Simulation summary

[r2SCAN meta-GGA] tetragonal Sn3Cu4La2Ge (P-4m2): energy of formation = -0.49 eV/atom
[r2SCAN meta-GGA] tetragonal Ru2ZrY (P4/mmm): energy of formation = -0.55 eV/atom